Calculated properties

am-InGaZnO4, O atom (bonded to 1 In and 3 Ga; 3.05 Å from the defect) at an O vacancy holding one H (charge -1; as H on metal; the missing O was bonded to 2 Ga and 1 Zn; nearest metals Zn at 1.6 Å, Ga at 1.8 Å, Ga at 1.9 Å, Zn at 3.2 Å and In at 3.3 Å)
functional: DFT-r2SCAN
remark: such values missed their lab check; a learned potential made the glass; it may ionize in a larger cell; metals trap two of the electrons, and in HSE06 such forms are almost never as stable as charge +1
quadrupole coupling C_Q of ¹⁷O: 3.16 MHz
field-gradient asymmetry η: 0.85

AlN(0001) with 3/4 ML NH2 and 1/4 ML NH3 on the top-layer Al atoms, reaction N-H* + HfCp2Me2 → N-Hf(C5H5)Me2* + CpH (HfCp2Me2 = bis(cyclopentadienyl)dimethylhafnium), lateral cell area: 1.00 nm²
functional: HSE06-D3(BJ)//r2SCAN+rVV10
remark: not checked against measurements; other bonds change too; the polar slab has an unscreened field
reaction energy (from the separated reactants to the adsorbed products): -0.40 eV
reaction energy (from the separated reactants to the separated products): 0.08 eV
desorption energy of the gaseous product: 0.48 eV

a-Al2O3/a-SiO2 interface with a nearby oxygen vacancy, 2.1 Å from interface 2 in a-Al2O3, coordinated by 3 Al
functional: HISS
remark: one site in one model; the glass itself may hold the carrier; the same calculation in HSE06 missed its lab check
transition level above valence band of amorphous Al2O3 (0/-2): 6.00 eV

Ni(Me-amd)2 adsorbed on Ni/Si-terminated NiSi(111), Me-amd: N,N'-dimethylacetamidinate
functional: rev-vdW-DF2
shortest bond from adsorbate Ni to surface Si: 2.18 Å
shortest bond from adsorbate N to surface Si: 1.81 Å
longest Ni-N bond length within the adsorbate: 1.99 Å
longest C-N bond length within the adsorbate: 1.48 Å
C-C bond length within the adsorbate: 1.51 Å

SiH2Br2 on (131)-oriented C54 TiSi2 with a mixed Si/Ti terminating layer (crystal axes chosen so that a < b < c)
functional: optB88-vdW//rev-vdW-DF2
remark: the same calculation in rev-vdW-DF2 missed its lab check; an adsorbate has partly split; some starts fell apart, so it may be short-lived
adsorption energy (negative if bound): -2.01 eV
formation energy (against HBr(g), SiH4(g) and H2(g)): -3.58 eV

Gd-doped wurtzite AlN with Gd on 16.7% of cation sites, (0001)-oriented film at +2% biaxial strain, single Al40Gd8N48 special quasirandom structure, monodomain
functional: DFT-PBEsol
remark: not checked against measurements
elastic constant C11: 272 GPa
elastic constant C12: 113 GPa
elastic constant C13: 109 GPa
elastic constant C33: 243 GPa
elastic constant C44: 94 GPa

(Mg, Ti)-codoped w-AlN with Mg on 8.33% and Ti on 8.33% of cation sites, zero stress, single Al40Mg4Ti4N48 SQS, lowest-energy unconstrained switching path found, 48 f.u. reversed
functional: DFT-PBEsol
remark: not checked against measurements
switching barrier: 76.5 meV per formula unit

gas-phase dissociative electron attachment e⁻ + Nb(vinyl)F4 → Nb(vinyl)F3 + F⁻
functional: PBE0-D3(BJ)//ωB97X-D3(BJ)
remark: not checked against measurements
thermochemical threshold energy at 0 K: 1.95 eV